Computed values

formula	space group	system	method	result
SnSi$_{3}$	P3m1, No. 156	-1% [0001] uniaxial strain	MS2	theoretical direct band gap 0.550 eV
PdCu	P4/mmm, No. 123	in the AuCu lattice	AM05	lowest zone-center optical phonon frequency (negative if imaginary) 146.8 cm⁻¹
ZnCd$_{3}$STe$_{3}$	R3m, No. 160	-	PBEsol	lowest zone-center optical phonon frequency (negative if imaginary) 24.35 cm⁻¹
KCaP	P4/nmm, No. 129	-	PBEsol on HSE06 bands+SOC	spherically averaged electron mobility μ$_{n}$ (300 K) 78.53 cm²/(V s); μ$_{n}$ (⊥ c, T = 300 K) 82.21 cm²/(V s); electron mobility μ$_{e}$ in the c direction at 300 K 71.19 cm²/(V s)
Mo$_{2}$WRu$_{3}$Ni$_{6}$	C2/m, No. 12	-	PBEsol	density of states N(E) averaged over approximately E$_{F}$ ± 0.4 eV 0.887 states/eV per atom
BaLa$_{2}$ZnTe$_{5}$	I4/mcm, No. 140	-	PET-MAD-S 1.6 (machine-learned potential)	lowest zone-center optical phonon frequency (negative if imaginary) 33.18 cm⁻¹
MoFe$_{2}$ScN	P4/mmm, No. 123	-	r²SCAN	heat of formation -0.16 eV per atom
Zr$_{2}$S$_{3}$Te	P3m1, No. 156	+1% biaxial strain in (0001), no Poisson relaxation	LAK	density of states N(E) averaged over approximately E$_{F}$ ± 0.2 eV 0.188 states/eV per atom
Sr2IrRhN2	Pmmm	-	rMS-RPBEl	density of states N(E) averaged over approximately E$_{F}$ ± 0.2 eV 0.344 states/eV per atom
HfSSe	P3m1	+2% biaxial strain in the (0001) plane, other dimensions held	r²SCAN+D3(BJ)	lowest zone-center optical phonon frequency (negative if imaginary) 13.34 cm⁻¹
HgMoO$_{4}$	C2/c, No. 15	[100] axis strained by +2.4%, remaining dimensions unchanged	LAK	theoretical direct band gap 2.787 eV
GeBi2Te4	R-3m	-1% uniaxial strain along [0001]	GFN1-xTB (tight binding)	lowest zone-center optical phonon frequency (negative if imaginary) -151.1 cm⁻¹